{"compound": "gas-phase ligand exchange Ru(EtCp)(dmpd) + AlH3 → RuH(EtCp) + AlH2(dmpd)", "system": "dmpd: 2,4-dimethylpentadienyl", "method": "ωB97X-D3(BJ)", "d(Ru–H) of the new bond in the first product [angstrom]": 1.66, "Mayer bond order of the first product's new ruthenium–hydrogen bond": 0.91, "q_Ru (Hirshfeld, product 1) [e]": 0.29, "length of the new aluminum–carbon bond in the second reaction product [angstrom]": 2.00, "Mayer bond order between the newly bonded Al and C atoms in the second product": 1.53, "Hirshfeld (stockholder) charge on the second product's Al atom [e]": 0.34}